Relaxed structures from a DFT study of the reaction SiC2H5Cl2* → SiCH3Cl* + CH2* + Cl* at a full inhibitor layer of dichlorodimethylsilane (bound by SiMe2Cl2 → SiC2H5Cl2* + ½ H2; 2.5 per nm²) on bare Ru(0001)

They can include metastable forms and reference structures, such as a clean host or a free molecule. Learned potentials proposed many of the starting structures, and made any amorphous part.

A slab (C8Cl8H20Ru100Si4), relaxed in r2SCAN+rVV10 with the first 50 atoms held:
140
Lattice="13.485 0 0 -6.7425 11.6784 0 0 0 27.5" pbc="T T F"
Ru 0 1.557 6
Ru 2.697 1.557 6
Ru 5.394 1.557 6
Ru 8.091 1.557 6
Ru 10.788 1.557 6
Ru -1.349 3.893 6
Ru 1.348 3.893 6
Ru 4.045 3.893 6
Ru 6.742 3.893 6
Ru 9.439 3.893 6
Ru -2.697 6.229 6
Ru 0 6.229 6
Ru 2.697 6.229 6
Ru 5.394 6.229 6
Ru 8.091 6.229 6
Ru -4.046 8.564 6
Ru -1.349 8.564 6
Ru 1.348 8.564 6
Ru 4.045 8.564 6
Ru 6.742 8.564 6
Ru -5.394 10.9 6
Ru -2.697 10.9 6
Ru 0 10.9 6
Ru 2.697 10.9 6
Ru 5.394 10.9 6
Ru 1.348 0.779 8.126
Ru 4.045 0.779 8.126
Ru 6.742 0.779 8.126
Ru 9.439 0.779 8.126
Ru 12.136 0.779 8.126
Ru 0 3.114 8.126
Ru 2.697 3.114 8.126
Ru 5.394 3.114 8.126
Ru 8.091 3.114 8.126
Ru 10.788 3.114 8.126
Ru -1.349 5.45 8.126
Ru 1.348 5.45 8.126
Ru 4.045 5.45 8.126
Ru 6.742 5.45 8.126
Ru 9.439 5.45 8.126
Ru -2.697 7.786 8.126
Ru 0 7.786 8.126
Ru 2.697 7.786 8.126
Ru 5.394 7.786 8.126
Ru 8.091 7.786 8.126
Ru -4.046 10.121 8.126
Ru -1.349 10.121 8.126
Ru 1.348 10.121 8.126
Ru 4.045 10.121 8.126
Ru 6.742 10.121 8.126
Ru 8.102 1.545 10.199
Ru 10.779 1.558 10.247
Ru -1.345 3.906 10.248
Ru 8.101 6.23 10.217
Ru 1.354 8.55 10.221
Ru 4.049 8.561 10.242
Ru -5.392 10.897 10.229
Ru -2.688 10.894 10.25
Ru 2.698 10.901 10.232
Ru -0.009 1.55 10.25
Ru 2.695 1.549 10.261
Ru 5.407 1.552 10.277
Ru 1.349 3.891 10.255
Ru 4.04 3.894 10.26
Ru 6.734 3.883 10.261
Ru 9.439 3.902 10.258
Ru -2.692 6.226 10.259
Ru -0.003 6.224 10.263
Ru 2.703 6.228 10.251
Ru 5.395 6.228 10.263
Ru -4.05 8.563 10.268
Ru -1.35 8.567 10.263
Ru 6.734 8.567 10.267
Ru 0 10.916 10.266
Ru 5.398 10.899 10.268
Ru 1.318 0.831 12.296
Ru 4.03 0.759 12.341
Ru 9.446 0.768 12.325
Ru 12.058 0.777 12.336
Ru -0.009 3.1 12.306
Ru 2.721 3.105 12.292
Ru 8.098 3.102 12.31
Ru 5.352 3.162 12.31
Ru 10.803 3.158 12.282
Ru -1.365 5.43 12.294
Ru 1.362 5.439 12.332
Ru 4.077 5.449 12.293
Ru 6.745 5.436 12.322
Ru 9.422 5.461 12.336
Ru -2.676 7.794 12.332
Ru 0.019 7.799 12.303
Ru 2.683 7.806 12.334
Ru 5.346 7.792 12.297
Ru 8.073 7.763 12.3
Ru -4.028 10.118 12.277
Ru -1.353 10.122 12.287
Ru 1.369 10.079 12.303
Ru 4.045 10.124 12.278
Ru 6.753 10.122 12.333
Ru 6.735 0.772 12.519
C 8.235 1.514 13.783
C 8.227 6.217 14.026
C 1.451 8.432 14.037
C 1.114 2.023 14.112
H 8.148 2.69 14.06
H 7.948 7.327 14.2
H 0.364 8.1 14.225
H 0.312 2.821 14.27
H 7.308 5.658 14.368
H 1.461 9.499 14.386
H 2.043 2.434 14.548
Si 5.888 0.807 14.645
Cl 3.756 0.167 14.808
H 8.495 1.171 14.793
Cl 7.345 10.306 14.872
Cl 11.814 0.911 14.955
Cl 1.591 5.439 14.961
Cl -2.61 7.635 14.992
Si 0.398 0.722 15.212
H 5.191 3.119 15.215
Si 9.462 6.119 15.393
Si 2.202 7.422 15.382
Cl 4.259 7.479 15.591
C 5.749 2.331 15.732
Cl 10.443 4.321 15.653
H 6.743 2.717 15.971
Cl -0.066 11.054 16.022
H 5.239 2.086 16.666
C 0.799 0.881 17.012
H 8.278 7.535 17.007
H 0.429 7.721 17.042
C 8.764 6.558 17.054
C 1.52 7.771 17.067
H 1.863 0.692 17.17
H 0.577 1.897 17.346
H 8.019 5.815 17.349
H 1.809 8.778 17.376
H 0.224 0.174 17.611
H 9.542 6.588 17.818
H 1.895 7.059 17.805
